Simulation summary

Task: estimate the r2SCAN+rVV10//rev-vdW-DF2 result for the reaction MoHCp(CO)3(g) + 5 H2O2(g) → Mo(s) + 5 CO2(g) + 3 CO(g) + 8 H2(g) (remark: this method missed its lab check, putting depositions too far uphill).
Answer: E_elec(products) − E_elec(reactants) -10.22 eV, Gibbs free energy of reaction at 200 °C and 1 bar partial pressure of each gas -17.66 eV, Gibbs free energy of reaction at 300 °C and 1 bar partial pressure of each gas -18.89 eV and Gibbs free energy of reaction at 400 °C and 1 bar partial pressure of each gas -20.12 eV

Task: estimate the a mean-field microkinetic model on RPBE//rev-vdW-DF2 (worse than guessing on published processes) result for thermal ABC-type ALD of CoAl (A = CoCl2, B = Al(CH3)2Cl, C = H2) on Al/Co-terminated CoAl(110) (doses: 10 Pa for 2 s then 100 Pa for 10 s then 100 Pa for 10 s, with 5 s purges) (remark: this model missed its lab check; growth from the precursor alone may be false; self-limited growth, off the film's composition, with solid C favoured).
Answer: net GPC (Al, 100 °C) 0.00 atoms/nm², net GPC (Co, 100 °C) 2.2 atoms/nm², net GPC (Al, 200 °C) 0.00 atoms/nm² and net GPC (Co, 200 °C) 3.7 atoms/nm²